{"compound": "cyclo[CH(SiI)CHCHCHCH] adsorbed on Ru/Si-terminated CsCl-type RuSi(110)", "method": "r2SCAN+rVV10//rev-vdW-DF2", "remark": "the same calculation in rev-vdW-DF2 missed its lab check", "E_form using HI, SiH₄, CH₄ and H₂ gases as references [eV]": 3.70}
{"compound": "c-silicon", "system": "B_Si-Au_Si pair, charge state 0, Cs symmetry, close to C3v", "method": "PBEsol at r2SCAN's lattice", "remark": "the ground state's spin is unsure; another spin is lower in r2SCAN", "B–Si separation averaged over 3 neighbours of the defect's boron atom (64-site supercell, single-k-point sampling) [Å]": 2.047}